Calculated properties

compound, symmetry, system, functional, remark, result
Ni2CoIr3La18, P-1, -, r2SCAN meta-GGA, -, D(E) averaged from about 0.4 eV below to about 0.4 eV above E_F 1.175 states/eV per atom
SnSi6C3Ge4, Cm, "uniaxial [100] strain of +1.5%, laterally clamped", r2SCAN meta-GGA, -, D(E) averaged from about 0.4 eV below to about 0.4 eV above E_F 0.162 states/eV per atom
In3Cu4Ni4Pd, P3m1, 6 GPa, DFT (PBEsol), -, D(E) averaged from about 0.4 eV below to about 0.4 eV above E_F 0.512 states/eV per atom
Al4SnFe7, P-3m1, lattice fixed to that of Fe7GaAl4, r2SCAN meta-GGA, -, D(E) averaged from about 0.4 eV below to about 0.4 eV above E_F 0.621 states/eV per atom; spin polarization ratio near the Fermi energy -47.42 %; maximum local spin moment 2.627 μ_B
Pt3CrTe8, C2/m, -, rev-vdW-DF2, -, D(E) averaged from about 0.4 eV below to about 0.4 eV above E_F 0.353 states/eV per atom; spin polarization ratio near the Fermi energy -2.34 %; maximum local spin moment 2.814 μ_B
C18H10F2N2O4, P-1, -, optB86b-vdW, -, D(E) averaged from about 0.4 eV below to about 0.4 eV above E_F 0.089 states/eV per atom
Co9TaHf2, R-3m, -, r2SCAN meta-GGA, -, D(E) averaged from about 0.4 eV below to about 0.4 eV above E_F 1.312 states/eV per atom
MoW3Se4Te4, Pm, -, r2SCAN+D3(BJ), -, D(E) averaged from about 0.4 eV below to about 0.4 eV above E_F 0.242 states/eV per atom
Sr4In2Zn6Sn3Ge5, Fmm2, "+1.5% biaxial strain in the (001) plane, other dimensions held", DFT (PBEsol), -, "D(E) averaged from about 0.4 eV below to about 0.4 eV above E_F 0.234 states/eV per atom; elastic strain energy 4.161 meV per atom; average in-plane normal stress (+ tensile, − compressive) 1.833 GPa"
Mo6Ta5Nb, Immm, -, BEEF-vdW, -, D(E) averaged from about 0.4 eV below to about 0.4 eV above E_F 0.760 states/eV per atom
Ca2CoCuO4, Cmmm, -, DFT (PBEsol), -, D(E) averaged from about 0.4 eV below to about 0.4 eV above E_F 0.518 states/eV per atom; spin polarization ratio near the Fermi energy -52.80 %; maximum local spin moment 2.217 μ_B
NbZr3Se6Te2, P3m1, -, r2SCAN+D3(BJ), -, D(E) averaged from about 0.4 eV below to about 0.4 eV above E_F 0.432 states/eV per atom
Cu6Co3TiZr2, Fmmm, -, HISS, -, D(E) averaged from about 0.4 eV below to about 0.4 eV above E_F 0.258 states/eV per atom
Bi3RuTi2O9, P-3m1, -, r2SCAN meta-GGA, -, D(E) averaged from about 0.4 eV below to about 0.4 eV above E_F 0.249 states/eV per atom
Ti15Al6Bi2As, Fmmm, on the lattice of Ti15In6Bi2As, r2SCAN meta-GGA, -, D(E) averaged from about 0.4 eV below to about 0.4 eV above E_F 0.883 states/eV per atom
Ag7Cu, I4/mmm, -, r2SCAN meta-GGA, doubtful, D(E) averaged from about 0.4 eV below to about 0.4 eV above E_F 0.275 states/eV per atom